First-principles data

With PBEsol on HSE06 geometries, we obtain for a B$_\text{C}$-O$_\text{i}$ pair in 4H-SiC (4H polytype, charge 0, spin 1/2, on the hexagonal site of C, about Cs symmetry, nucleus: C with 4 Si at 1.88 to 1.91 Å, 2.92 Å from the atom with the most spin) (remark: this charge is never the stable one) a carbon-13 contact hyperfine coupling of 82.9 MHz, a ¹³C anisotropic hyperfine parameter b (A∥ = a + 2b) of 9.62 MHz and a Voronoi spin population of the atom of 0.110 electrons.
Calculations on a Ga atom (bonded to 4 O; 3.07 Å from the defect) at an O vacancy holding two H (charge +2; as one H on metal and a hydroxyl; the missing O was bonded to 3 Ga; nearest metals Ga at 1.8 Å, Ga at 1.9 Å, Ga at 2.4 Å, Ga at 3.1 Å and Ga at 3.5 Å) in amorphous Ga2O3 with r2SCAN meta-GGA (remark: not checked against measurements; a learned potential made the glass; without the cell's charged background, about 0.2 eV higher per unit of positive charge; with the core hole its sign may differ) yield a Ga 1s BE shift (initial state only) vs. mean Ga BE of the defect-free film of 0.78 eV and a ΔE$_B$(Ga 1s, initial state) with respect to the same site in the defect-free cell of 0.26 eV.
Calculations on an isolated Cu adatom on the bare TiN(100) surface with transition-state theory on r²SCAN+rVV10 (remark: this method missed its lab check on barriers; the program warned about an electronic state; only a scale, as the barrier is under 3 kT) yield a per-path rate constant for hopping in the lowest-barrier direction at 25 °C of 3e+11 s⁻¹, a per-path rate constant for hopping in the lowest-barrier direction at 100 °C of 4.3e+11 s⁻¹, a per-path rate constant for hopping in the lowest-barrier direction at 250 °C of 6.5e+11 s⁻¹ and a per-path rate constant for hopping in the lowest-barrier direction at 400 °C of 8.1e+11 s⁻¹.
Calculations on the reaction O-[C5H15N2Si]* + MoCl5 → O-MoCl4* + [C5H15N2Si]Cl at a full inhibitor layer of tris(dimethylamino)(methyl)silane (bound by SiMe(NMe2)3 + H* → SiC5H15N2* + C2H7N; 1.4 per nm²), less one molecule per cell, on non-crystalline SiO$_2$ with 4.1 surface OH groups per square nanometer (A = 1.45 nm², P = 10 Pa) with transition-state theory on r²SCAN+rVV10 (remark: not checked against measurements; one patch of a glass that a learned potential made; the slab has a lower form; with estimated vibrations) yield a log10 of the site-normalised net rate (s⁻¹) at 250 °C, parallel reactions not considered of -18.5, a log10 of the site-normalised net rate (s⁻¹) at 400 °C, parallel reactions not considered of -14.7 and a log10 of the site-normalised net rate (s⁻¹) at 550 °C, parallel reactions not considered of -12.2.
With r²SCAN+rVV10, we obtain for polar Pca2₁ HfO$_2$ containing Ba on 9.38% of cation sites together with compensating O-site vacancies on 4.69% of O sites (at zero stress, single quasirandom Hf$_{29}$Ba$_3$O$_{61}$ supercell without domain walls, tensor axes: 1 long axis, 3 along P (P = 0 in fluorite)) (remark: not checked against measurements; a more distorted form of the stress-free polar phase is lower) an elastic stiffness coefficient c44 (Voigt notation) of 81 GPa, an elastic stiffness coefficient c55 (Voigt notation) of 75 GPa and an elastic stiffness coefficient c66 (Voigt notation) of 103 GPa.
Calculations on an O atom (bonded to 1 In and 3 Zn; 3.58 Å from the defect) at an O vacancy holding one H (charge -1; as H on metal; the missing O was bonded to 3 In and 1 Zn; nearest metals In at 1.7 Å, Zn at 2.0 Å, Zn at 2.2 Å, Zn at 2.7 Å and Zn at 3.0 Å) in amorphous In-Zn-O with In:Zn = 1:3 with r2SCAN meta-GGA (remark: not checked against measurements; a learned potential made the glass; it may ionize in a larger cell; metals trap two of the electrons, and in HSE06 such forms are almost never as stable as charge +1; without the cell's charged background, about 0.2 eV higher per unit of positive charge; with the core hole its sign may differ) yield an O 1s BE shift (initial state only) vs. mean O BE of the defect-free film of -0.12 eV and a ΔE$_B$(O 1s, initial state) with respect to the same site in the defect-free cell of -0.11 eV.
With r²SCAN+rVV10, we obtain for a loss peak (mostly the Ge-H stretch of GeH2 bonded to two Si) in the infrared difference spectrum (after less before, reacting groups only, field normal to the surface, 20 cm-1 line width) of the step H* + H* → H2(g) (with one atom from each of two neighbouring top atoms that aren't dimerised (GeH-H and GeH-H); each site atom also has an outer H) on H-covered Si(001)-2×1 (2.4 nm² cell) (remark: the product may have lower forms) a harmonic vibrational frequency of 2128 cm-1.
With rev-vdW-DF2, we obtain for SiH$_2$Br$_2$* on the Si-terminated hexagonal MoSi$_2$(10-11) surface a ZPE change on adsorption of 0.01 eV, a total net Bader charge summed over the adsorbate atoms of -0.01 e, a ΔΦ$_{ads}$ at an area of 1.07 nm² per adsorbate of -0.31 eV and a highest adsorbate normal-mode frequency (harmonic approximation) of 2209 cm-1.
With LAK on r²SCAN geometries, we obtain for an H atom (neighbours Zn at 1.67 Å (which has 3 O), Zn at 1.79 Å (4 O); nearest O at 2.96 and 2.98 Å) at an O vacancy holding two H (charge +2; as one H on metal and a hydroxyl; the missing O was bonded to 4 Zn; nearest metals Zn at 2.0 Å, Zn at 2.3 Å, Zn at 2.3 Å, Zn at 2.3 Å and Zn at 3.5 Å) in amorphous 1:1:4 indium-gallium-zinc oxide (remark: such values missed their lab check, which had only other elements; a learned potential made the glass) a ²H quadrupolar coupling constant (C_Q) of 0.047 MHz and a quadrupolar asymmetry parameter η$_Q$ of 0.62.
With r²SCAN ΔSCF on r²SCAN+rVV10 geometries, we obtain for a W atom (bonded to 6 F, and to 2 O of the surface) of intact adsorbed WF6 on hydroxylated monoclinic HfO$_2$(-111) surface (2.3 terminal OH/nm², 2.3 bridging OH/nm²) (adsorbed at a surface density of 0.76 × 10¹⁴ per cm²) (remark: its lab check passed, but had no case like this; its calibration, in a metal, may not carry over; less sure, as electrons probably drifted into a level that the hole pulls down; functionals disagree widely; less sure for a transition metal in a compound) a W 4f7/2 BE (vs. E$_{vac}$ of the adsorbate-free surface, one-point calibration to experiment) of 42.40 eV.
Calculations on the reaction O-H* + InMe3 → O-InMe2* + CH4 (first ligand exchange) on hydroxylated bixbyite In$_2$O$_3$(111) with 3.4 bridging OH/nm² (1.78 nm² slab cell) with transition-state theory on ωB97M-V//r²SCAN+rVV10 (remark: r2SCAN+rVV10 missed its lab check on barriers) yield a lg(k/s⁻¹), adsorbed state → TS, at 100 °C of 0.4, a lg(k/s⁻¹), adsorbed state → TS, at 200 °C of 3.1, a lg(k/s⁻¹), adsorbed state → TS, at 300 °C of 4.8 and a lg(k/s⁻¹), adsorbed state → TS, at 400 °C of 6.0.
Calculations on the gas-phase oxidative addition Ru(C2H5)Cp(CO) + Si2H6 → Ru(C2H5)(SiH3)2Cp(CO) with PW6B95-D3(BJ)//ωB97X-D3(BJ) (remark: the same calculation in ωB97M-V missed its lab check on transition metals' reaction enthalpies; the bond is only partly broken in the product) yield a ΔH of reaction at 298 K of -113.3 kJ/mol.